Simulation summary

Q: What does LAK ΔSCF on r2SCAN geometries give for a Ga atom (neighbours O at 1.93, 1.94, 1.97 and 2.03 Å; H at 1.58 Å; nearest metal Ga at 2.73 Å; 1.58 Å from the defect) at an O vacancy holding two H (charge 0; as two H on metals; the missing O was bonded to 3 Ga; nearest metals Ga at 2.0 Å, Ga at 2.0 Å, Ga at 2.5 Å, Ga at 3.2 Å and Ga at 3.6 Å) in amorphous indium-gallium oxide (1:5 In:Ga) (remark: not checked against measurements; a learned potential made the glass)?
A: The core-level Ga 2p binding-energy shift (relative to its element's mean in the defect-free film) is -0.46 eV.